Simulation summary

Q: What does rev-vdW-DF2 give for cyclo[C(O)CH2CH2CHCHCH2CH2CH]* on Cu(111)?
A: The minimum bond length from adsorbed-species oxygen to surface copper is 2.01 Å, the minimum bond length from adsorbed-species carbon to surface copper is 2.15 Å, the intra-adsorbate O–C bond length is 1.28 Å and the max. C-C bond length (adsorbate) is 1.53 Å.